1. Y$_4$O in Pm$\bar{3}$m: r²SCAN log-log slope of magnetic moment versus volume 1.45, incompressibility K 57.7 GPa
2. GdH$_3$ in P6$_3$/mmc: r²SCAN log-log slope of magnetic moment versus volume 0.01, incompressibility K 82.8 GPa [experiment: GdH3 (hcp, P-3c1): bulk modulus = 80 GPa (pressure derivative fixed at 4, X-ray compression)]
3. AgPt(PO$_4$)$_2$ in P$\bar{1}$: r²SCAN log-log slope of magnetic moment versus volume 0.04, incompressibility K 21.6 GPa
4. Hf2NiSb in P21/m: r²SCAN log-log slope of magnetic moment versus volume 7.83, incompressibility K 134 GPa
5. Cu2Cr3HfSe8 in R-3m: r²SCAN log-log slope of magnetic moment versus volume 0.57, incompressibility K 78.1 GPa
6. NbVPd$_6$ in P4/mmm: r²SCAN log-log slope of magnetic moment versus volume 0.63, incompressibility K 191 GPa
7. MnCu$_2$Zn$_6$ in C2/m: r²SCAN log-log slope of magnetic moment versus volume 0.57, incompressibility K 107 GPa
8. EuCrO$_4$ in I4$_1$/amd: r²SCAN log-log slope of magnetic moment versus volume -0.01, incompressibility K 89.4 GPa
9. Gd(OH)$_2$Cl in P2$_1$/m: r²SCAN log-log slope of magnetic moment versus volume 0.00, incompressibility K 46.9 GPa
10. Mn$_3$Ge$_2$ in R$\bar{3}$m: r²SCAN log-log slope of magnetic moment versus volume 1.31, incompressibility K 71.8 GPa
11. V6PdSb in Pm-3: r²SCAN log-log slope of magnetic moment versus volume 3.97, incompressibility K 135 GPa
12. Y$_2$Ni$_4$Ga$_3$Si in P$\bar{4}$m2: r²SCAN log-log slope of magnetic moment versus volume 3.47, incompressibility K 126 GPa
13. La$_3$VN$_5$ in I4/mcm: r²SCAN log-log slope of magnetic moment versus volume 1.11, incompressibility K 132 GPa
14. LaTi$_2$Zn$_9$ in R$\bar{3}$m: r²SCAN log-log slope of magnetic moment versus volume 0.60, incompressibility K 96.6 GPa
15. NdCo2As2 in I4/mmm, tetragonal: r²SCAN (remark: 4f moments left out) log-log slope of magnetic moment versus volume 0.94, incompressibility K 112 GPa
16. V$_5$NiRu$_6$ in Immm: r²SCAN log-log slope of magnetic moment versus volume 7.79, incompressibility K 253 GPa